formula; space group; system; functional; remark; surface energy γ [J/m2]
CaPd9Hg2; I4/mmm; (114) surface; r²SCAN; -; 1.26
Cu₂SiO₃; P6₃/mmc; (101̄0) surface plane; r²SCAN; -; 0.60
V₃W₂Re₂Os₂Al; I4/mmm; (112) surface plane; r²SCAN; -; 3.72
o-Ni₄B₃; -; (302) surface plane, no spin; r²SCAN; -; 2.46
MgZn2-type PrOs₂; -; (101̄1) surface plane; r2SCAN+rVV10; -; 2.15
Sr₂As₇I; P2₁/m; (102) surface plane; r²SCAN; -; 0.22
LiNiIn2; Fm-3m; (100) surface, no spin; r2SCAN+rVV10; -; 1.08
N-wollastonite (YSiO₂N); C2/c; (110) surface plane; r²SCAN; -; 1.42
Ca4Al6O12(O2); Fmm2; (311) surface; r²SCAN; -; 1.39
Ag₃CdO₄; Pm3̄n; (111) surface plane; r²SCAN; perhaps lowered by a distortion; 0.78
half-Heusler yttrium platinum antimonide; -; (210) surface plane; r²SCAN; -; 1.30
LiMg₂AlO₄; Pmc2₁; (104) surface plane; r²SCAN; -; 1.58
NiPd3AlSi3; R3; (3-1-21) surface, no spin; r²SCAN; -; 0.95
ZnBeAlPN4; Pc; (010) surface; r²SCAN; -; 1.81
Bi23MoAs8Te23Se; P1; (010) surface; r2SCAN+rVV10; -; 0.39
Ba₆RuPo₂; Fm3̄m; (100) surface plane; r2SCAN+rVV10; -; 0.32
MgGa2Te4; I-4; (103) surface; r2SCAN+rVV10; -; 0.52
TlBa2NbO6; Fm-3m; (210) surface; r²SCAN; -; 1.04
molybdenum ditelluride (MoTe₂); P2₁/m; (001) surface plane; r2SCAN+rVV10; -; 0.18
PbPa2O6; Immm; (011) surface; r²SCAN; -; 0.70
Ta₉N₄; R3̄m; (0001) surface plane; r²SCAN; -; 2.75
Ga(OH)₂F; P2₁/c; (101̄) surface plane; r²SCAN; -; 0.70
Na2Sr4(O2)5; C2/m; (101) surface; r²SCAN; -; 0.29
Zr19Te21; P31m; (10-10) surface; r²SCAN; -; 0.90